{"compound": "bare Ir(111)", "system": "Co atom (in C11H10Co2O5; bonded to 5 C and Co) of the adsorbed product of the step CCTBA → CO* + C11H10Co2O5* (CCTBA dissociates at its Co-C bond), coverage 0.98 per nm²", "method": "r2SCAN on r2SCAN+rVV10 geometries", "remark": "the product may have lower forms; a charge-transfer final state, so the main line may lie higher", "Bader charge of Co (with the core hole, counting its charge) [e]": 0.39, "adsorbate's gain of Bader electrons with the core hole (which overstates the charge transfer)": 0.91}
{"compound": "single Co impurity atom in low-density glassy SiO2", "system": "q = +1 e, averaged over the simulation cells", "method": "r2SCAN", "remark": "the glass is a bond-switching model", "Bader charge of Co (at the transition state of migration) [e]": 0.81, "net spin moment (at the transition state of migration) [μB]": 2, "distance from Co to its nearest atom (at the transition state of migration) [Å]": 2.04, "strain energy of the glass (at the transition state of migration) [eV]": 0.60}